Computed values

## Pb4Sn3S5Se2 [R3m]
LAK results
remark: doubtful
orientationally averaged effective hole mass (harmonic average): 0.132 m0

## Ga2NiTa [I4/mmm, no. 139]
PBEsol results
remark: doubtful
length of lattice vector c: 8.029 Å

## NiSc3C4 [Immm, no. 71]
r²SCAN results
volume: 11.1 Å³ per atom

## kochkarite (Bi4PbTe7) [P-3m1, no. 164], +1.6% uniaxial deformation along [11-20]
GFN1-xTB (tight binding) results
strain energy per atom: 0.801 meV/atom
tension-positive uniaxial stress: 0.551 GPa

## Ir6PtNi [P-6m2]
PBEsol results
volume: 13.9 Å³ per atom

## ordered In0.25Ga0.75N [Pm, no. 6]
r2SCAN+D3(BJ)-ATM results
remark: without LO-TO splitting
maximum zone-center phonon frequency (no LO-TO splitting): 710 cm-1

## Mg2Ba2Li2O5 [P-3m1, no. 164]
MACE-MPA-0 (machine-learned potential) results
remark: without LO-TO splitting
maximum zone-center phonon frequency (no LO-TO splitting): 539 cm-1

## Ga2SeS [Pmn21]
PBE results
volumetric mass density: 4.024 g/cm^3
mean NN distance: 2.397 Å
a-axis length: 3.811 Å
lattice parameter b: 5.821 Å
length of lattice vector c: 9.317 Å
average nearest-neighbor distance at the 4-coordinate Ga site: 2.448 Å

## AlBN2 [Pmma, no. 51]
PBEsol results
remark: doubtful: it includes the strain energy of another functional's geometry
heat of formation: -0.86 eV/atom

## Ca3P2 [P-3m1, no. 164], +1% uniaxial deformation along [11-20]
PBE0 results
computed E_g: 2.13 eV

## Mg3SSe2 [P-3m1]
LDA results
remark: doubtful
orientationally averaged effective hole mass (harmonic average): 0.410 m0

## NbGaTe2Se2, ultrathin sheet
PBE results
remark: doubtful
work function Φ: 4.98 eV